MgAgAlTe3 (space group Cm) was studied in PET-MAD-S 1.6 (machine-learned potential), where its formation energy equals -0.64 eV per atom.
Within r2SCAN, Br6 Cs2 K1 V1 (space group Fm3̄m, no. 225) (spins ferromagnetic) is found to have a formation energy of -1.81 eV per atom.